DFT results

formula & symmetry & case & theory & remark & result \\
\hline
SnMgSiO$_5$ & Amm2, orthorhombic & under uniaxial strain of +2.4% in the [001] direction & DFT (r2SCAN) & - & total energy per atom referenced to zero strain 4.124 meV per atom; uniaxial stress σ (positive in tension) 4.888 GPa \\
Ga3PSb2 & Imm2 & -2.4% biaxial strain in the (010) plane & DFT (r2SCAN) & - & total energy per atom referenced to zero strain 13.39 meV per atom; mean in-plane normal stress in the tension-positive convention -3.494 GPa \\
ordered Ga$_{0.5}$Al$_{0.5}$N & Pmc2$_1$, orthorhombic & ε = -3% along [010], all other strain components zero & CHGNet 0.3.0 (machine-learned potential) & - & total energy per atom referenced to zero strain 9.470 meV per atom; uniaxial stress σ (positive in tension) -8.902 GPa \\
FeMnIn$_2$O$_6$ & P-6m2, hexagonal & +1.5% biaxial strain parallel to (0001) & PET-OMat-S (machine-learned potential) & - & total energy per atom referenced to zero strain 4.660 meV per atom; mean in-plane normal stress in the tension-positive convention 3.942 GPa \\
SnPdAg$_2$ & Pm, monoclinic & (100)-plane biaxial strain: -1.5%, cell clamped out of plane & CHGNet 0.3.0 (machine-learned potential) & doubtful: it relaxed to a cell whose proportions differ from the given one's by over 8% & total energy per atom referenced to zero strain 5.259 meV per atom; mean in-plane normal stress in the tension-positive convention -3.120 GPa \\
NbHf3O8 & P2/m & +3% uniaxial strain along [010] & MACE-MPA-0 (machine-learned potential) & - & total energy per atom referenced to zero strain 9.139 meV per atom; uniaxial stress σ (positive in tension) 7.748 GPa \\
Nb$_3$Ta$_3$As$_2$P$_4$ & Cm, monoclinic & -2% biaxial strain parallel to (001) & PET-OMAD-S (machine-learned potential) & - & total energy per atom referenced to zero strain 10.86 meV per atom; mean in-plane normal stress in the tension-positive convention -5.615 GPa \\
ordered WS$_{1.5}$Te$_{0.5}$ & Imm2, orthorhombic & under uniaxial strain of -0.5% in the [100] direction & PET-OMat-S+D3(BJ) (machine-learned potential) & - & total energy per atom referenced to zero strain 0.309 meV per atom; uniaxial stress σ (positive in tension) -0.993 GPa \\
AlGa$_2$P$_3$ & I-4m2, tetragonal & +0.75% biaxial strain parallel to (001) & DFT-PBEsol & - & total energy per atom referenced to zero strain 0.879 meV per atom; mean in-plane normal stress in the tension-positive convention 1.000 GPa \\
CuPt-ordered InP$_{0.5}$As$_{0.5}$ & R3m, rhombohedral & +3% biaxial strain parallel to (10-10) & GFN1-xTB (tight binding) & - & total energy per atom referenced to zero strain 13.07 meV per atom; mean in-plane normal stress in the tension-positive convention 2.556 GPa \\
WTiLi$_2$F$_{12}$ & R-3m, rhombohedral & -1.5% biaxial strain parallel to (0001) & PET-MAD-S 1.6+D3(BJ) (machine-learned potential) & - & total energy per atom referenced to zero strain 1.167 meV per atom; mean in-plane normal stress in the tension-positive convention -0.835 GPa \\
CoNaCs$_2$F$_6$ & R-3m, rhombohedral & -0.5% biaxial strain parallel to (0001) & SevenNet-l3i5 (machine-learned potential) & - & total energy per atom referenced to zero strain 0.174 meV per atom; mean in-plane normal stress in the tension-positive convention -0.329 GPa \\
W$_7$VN$_8$ & P3m1, trigonal & ε = +1.5% along [0001], all other strain components zero & PET-MAD-S 1.6 (machine-learned potential) & - & total energy per atom referenced to zero strain 4.213 meV per atom; uniaxial stress σ (positive in tension) 9.030 GPa \\
Al$_3$P$_2$As & P3m1, trigonal & +2.25% shear, axes [11-20] and [1-100] & GFN1-xTB (tight binding) & - & total energy per atom referenced to zero strain 1.303 meV per atom; shear component of the stress tensor 0.866 GPa \\
cubic diamond (C) & - & +2.4% biaxial strain parallel to (001) & DFT-PBE & - & total energy per atom referenced to zero strain 22.03 meV per atom; mean in-plane normal stress in the tension-positive convention 24.32 GPa \\
GeSi$_2$O$_6$ & C222, orthorhombic & +0.8% biaxial strain parallel to (001) & PET-MAD-S 1.6 (machine-learned potential) & - & total energy per atom referenced to zero strain 0.712 meV per atom; mean in-plane normal stress in the tension-positive convention 0.983 GPa \\